Computed values

Q: What does LC-ωPBE-D3(BJ)/SMD//B3LYP-D4 give for the aqueous cleavage of the Si-Si bond of SiH(OH)-Si on an edge of a ten-atom cage cut from silicon and capped with H, as on a (100) face (a cluster model of silicon) by HF2⁻ with NH4⁺ (3 further explicit waters, etchant at 1 mol/L, its parts already together, associative path) (remark: this method missed its lab check; the change with temperature is unreliable)?
A: The log10 of the per-bond transition state theory rate in s⁻¹ at 80 °C with 1 M preformed etchant complex is -1.5.

Task: estimate the transition-state theory with Eckart tunneling on PW6B95-D3(BJ)//ωB97X-D3(BJ) result for the gas-phase ligand exchange W(CH3)3Br2 + Al(CH3)3 → W(CH3)4Br + Al(CH3)2Br (remark: not checked against measurements; overstated, as the saddle lies below the reactants; strong spin-orbit coupling is left out).
Answer: log₁₀ of the rate coefficient in cm³ molecule⁻¹ s⁻¹ at 100 °C in the high-pressure limit -14.1, log₁₀ of the rate coefficient in cm³ molecule⁻¹ s⁻¹ at 200 °C in the high-pressure limit -14.3, log₁₀ of the rate coefficient in cm³ molecule⁻¹ s⁻¹ at 300 °C in the high-pressure limit -14.4 and log₁₀ of the rate coefficient in cm³ molecule⁻¹ s⁻¹ at 400 °C in the high-pressure limit -14.4

Task: estimate the DD-r²SCAN result for the point defect Mg_Zr in baddeleyite (ZrO2) (net spin 0 μB at charge 0 and 1 μB at charge -1) (remark: one charge is never the lowest (negative U); the host also self-traps holes; such values missed their lab check).
Answer: vertical optical ionization energy, hole to the valence band, initial charge state 0 5.90 eV

Q: What does DFT-LDA give for Li+Y co-substituted ZnO in the zinc blende structure (cation site fractions: Li 4.17%, Y 4.17%) (stress-free, one quasi-random Zn44Li2Y2O48 cell) (remark: not checked against measurements)?
A: The a-axis length is 4.510 Å.

Q: What does r²SCAN+rVV10 give for the point defect Li_Ga in GaAlSb2 in P-4m2, #115 (an ordered alloy)?
A: The QTAIM charge of the Li atom with the defect in the -2 charge state is 0.84 e.

Task: estimate the optB86b-vdW on r²SCAN geometries result for vacancy-mediated Sb diffusion in TaSi2 in P6222, #180 (on Si's site, paired with a vacancy of Si) (remark: not checked against measurements).
Answer: binding energy of the solute–vacancy pair (positive values mean binding) 0.69 eV

Task: estimate the r²SCAN+rVV10 result for HfO2 in the tetragonal P42/nmc structure with Sc replacing 6.25% of the cations and H replacing 3.12% of the anions (stress-free, one quasi-random Hf30Sc2O62H2 cell) (remark: not checked against measurements).
Answer: pseudocubic short-axis length 5.045 Å, middle pseudocubic lattice parameter 5.047 Å and largest of the three pseudocubic cell lengths 5.169 Å

Q: What does transition-state theory on r²SCAN+rVV10 give for the reaction Ca-O + H2 → Ca-H + H-O of one molecule with one Ca-O bond in amorphous CaMgSi2O6 (at one 2.24 Å bond picked for a low transition state, with the attacked Ca bonded to 5 O, and the leaving O to 1 Si, 1 Mg and 1 Ca at angles of 99° and 107° to the bond) (remark: not checked against measurements; a learned potential made the glass; other bonds change too; the attacked bond doesn't fully break; no tunnelling or back reaction)?
A: The log₁₀(k_0/s⁻¹) at 25 °C, with the zero-point term absorbed into the prefactor k_0 is 12.7, the log₁₀(k_0/s⁻¹) at 400 °C, with the zero-point term absorbed into the prefactor k_0 is 12.5 and the log₁₀(k_0/s⁻¹) at 900 °C, with the zero-point term absorbed into the prefactor k_0 is 12.3.

Task: estimate the r²SCAN with HSE06 band edges result for B on Ga's site in Ga3AlP4 in P-43m (an ordered alloy).
Answer: only thermodynamically stable charge state 0.00 e

Task: estimate the optB88-vdW on rev-vdW-DF2 geometries result for an ordered monolayer of the carboxylic acid C12H24O3 (R-COOH → RCOO* + ½ H2, R = 11-hydroxyundecyl) on bare Pt(111) surface (5 molecules per nm², 1 per cell) (remark: not checked against measurements).
Answer: ΔE_rxn per molecule (vs uncoated surface + gas, negative if favourable) -1.62 eV

Task: estimate the DD-PBE0 on HSE06 geometries result for a nearest-neighbor C_O–Zn_Al pair in α-Al2O3 (charge 0, spin 1/2, about C1 symmetry, nucleus: Al with 5 O at 1.85 to 1.99 Å and 1 C at 2.04 Å, 2.04 Å from the atom with the most spin) (remark: this charge is never the stable one; the isotropic part lacks core polarization).
Answer: a_iso(²⁷Al) 48.5 MHz and ²⁷Al anisotropic hyperfine constant b (A∥ = a + 2b) 7.22 MHz

Task: estimate the DD-r²SCAN result for C on O's site in wurtzite ZnO in P63mc (net spin 1 μB at charge +3 and 0 μB at charge +2, in a metastable form at charge +3) (remark: one charge is never the lowest (negative U)).
Answer: (+3/+2) level relative to the valence band maximum 1.47 eV and (+3/+2) level's depth below the conduction band minimum 1.88 eV

Task: estimate the r²SCAN result for an O atom (bonded to 1 Ga and 2 Zn; 2.46 Å from the defect) at an O vacancy holding one H (charge +1; as H on metal; the missing O was bonded to 2 Ga and 2 Zn; nearest metals Zn at 1.8 Å, Ga at 1.9 Å, Ga at 2.4 Å, Zn at 2.4 Å and Ga at 3.5 Å) in a-InGaZnO (In:Ga:Zn = 1:3:6) (remark: such values missed their lab check; a learned potential made the glass).
Answer: NQCC C_Q for ¹⁷O 3.86 MHz and η (EFG) 0.77

Q: What does r²SCAN+rVV10 give for a freestanding Hf0.5Zr0.5O2 membrane with (011) faces and 12 cation layers, derived from the polar oIII polymorph (Pca2_1) (polar axis c, Hf and Zr in alternate planes, bare) (remark: not checked against measurements; it may have no barrier to the lower form; only metastable; the k-mesh can miss a band edge)?
A: The ionization potential of the positively poled surface is 3.39 eV, the ionisation energy at the polarisation's negative face is 6.39 eV, the electron affinity (positive polarization face) is 1.80 eV, the electron affinity χ of the negatively poled surface is 4.79 eV and the calculated band gap E_g (counting any surface states) is 1.6 eV.

Q: What does r²SCAN give for O diffusion along the coincidence interface of Mo(110) with N-terminated TiN(111) (matched at 14:13 surface cells, rotated by 0.8°, TiN strained by 0.2% and -2.7%) (remark: this method missed its lab check; an idealized interface)?
A: The ΔE_seg (reference: most stable solute site in bulk Mo, negative = segregation favored) is -2.16 eV.

Q: What does ωB97M-V/SMD//B3LYP-D4 give for the aqueous cleavage of the Sn-O bond of Sn(OH)3-OIn(OH)2(H2O) (a cluster model of an oxide of In, Ga, Zn or Sn, such as IGZO or ITO) by HF with H3O⁺ (3 further explicit waters, etchant at 1 mol/L, its parts already together, a path on which the metal first binds the new group) (remark: this method missed its lab check; in ωB97M-V/SMD it lies below a neighboring minimum, so is no barrier from that side; includes the metal's uptake of water; the metal may hold too few waters; forms with a further bridge, which can be much lower, were left out)?
A: The free energy of the second transition state (2 hydrogen transfers) with respect to the isolated reactants at 25 °C is -136.6 kJ mol⁻¹.

Task: estimate the r²SCAN on PBEsol geometries result for substitutional Os (Nb site) at the 1/2⟨111⟩ dislocation of screw character in Nb in Im-3m, #229 (Burgers vector 1/2⟨111⟩, line along ⟨111⟩, one defect per 8.5 Å of line) (remark: this method missed its lab check in other metals; only the best place tried, as it's hardly bound or is repelled).
Answer: segregation energy to the dislocation, sign chosen so that positive means attraction -0.05 eV

Q: What does RPBE on r²SCAN geometries give for the point defect Cu_Si in ZrSi2 in Cmcm, #63 (the lowest of the inequivalent sites) (remark: not checked against measurements)?
A: The solution energy of Cu relative to bulk Cu and bulk Si is 0.11 eV.

Task: estimate the HSE06 on r²SCAN geometries result for a Zn atom (bonded to 3 O; to 4 O without the defect; 2.73 Å from the defect) at interstitial H (charge -1; as a hydroxyl; nearest metals Zn at 2.5 Å, In at 2.7 Å, Zn at 2.7 Å, Zn at 2.8 Å and In at 3.1 Å) in amorphous In-Ga-Zn oxide (In:Ga:Zn = 2:1:3) (remark: such values missed their lab check; a learned potential made the glass; metals trap two of the electrons, and in HSE06 such forms are almost never as stable as charge +1; includes a lasting rearrangement of the glass).
Answer: C_Q(⁶⁷Zn) 51.0 MHz

Task: estimate the HSE result for interstitial Cr diffusion in anatase TiO2 in I41/amd, #141 (path: the lowest for long-range travel, charge +3) (remark: a rival form or path lies close; the supercell may bias an open shell's anisotropy; not checked against measurements).
Answer: strain derivative of the migration barrier for biaxial strain in the (001) plane (tensile positive) 57 meV/%, lowest (signed) strain coefficient of the migration energy among orientations, under uniaxial tension along [100] -46 meV/% and highest change in migration barrier per unit tensile strain over all orientations, uniaxial stress along [100] 91 meV/%

Task: estimate the r²SCAN result for Zn2SnO4 (P4122), with 6.25% of Zn replaced by Ga (1.5 × 10^21 cm^-3) (periodic array of neutral dopants, site beside 6 O, at the undoped r2SCAN lattice, site symmetry 2, no spin-orbit coupling) (remark: not checked against measurements; another form is close in energy, and other methods may prefer it).
Answer: shift of the lowest VBM sublevel (doped − undoped) -0.384 eV, SW of the lowest VBM sublevel 14 %, shift of the second-lowest VBM sublevel (doped − undoped) -0.054 eV, spectral weight carried by the second-lowest component of the split valence band maximum 46 %, doping shift of the third-lowest level of the split valence-band edge 0.023 eV and spectral weight of the third-lowest level into which the valence band edge splits 30 %

Q: What does r²SCAN ΔSCF give for a Zn atom (neighbours O at 1.83, 1.90 and 1.91 Å; nearest metal Ga at 2.82 Å; 2.56 Å from the defect) at an O vacancy (charge +2; the missing O was bonded to 4 Zn; nearest metals Zn at 2.5 Å, Zn at 2.6 Å, Zn at 2.6 Å, Zn at 2.9 Å and Zn at 3.0 Å) in a-InGaZnO (In:Ga:Zn = 5:1:6) (remark: not checked against measurements; a learned potential made the glass; without the cell's charged background, about 0.2 eV higher per unit of positive charge)?
A: The Zn 2p core-level binding energy shift relative to the Zn average in the defect-free film is 0.64 eV.

Q: What does HSE06-D3(BJ)//r²SCAN+rVV10 give for the reaction Pb* + 2 F* + 2 Hacac(g) → Pb vacancy + Pb(acac)2(g) + 2 HF(g) at a top Pb atom (originally bonded to 7 F) on β-PbF2 (111) surface (1.35 nm² cell) (remark: r2SCAN+rVV10 missed its lab check on which materials etch; may include a rearrangement of the surface; the vacancy's form may be peculiar to r2SCAN+rVV10)?
A: The overall reaction energy per removed atom is 2.86 eV.

Q: What does ωB97X-D3(BJ) give for gaseous TiH3Cl?
A: The μ is 0.77 D.